bromine atom bound to the bare ruthenium(0001) surface, adsorbate surface density 0.99 × 10¹⁸ m⁻²
functional: r2SCAN+rVV10
d_min(Br_ads-Ru_surf): 2.58 angstrom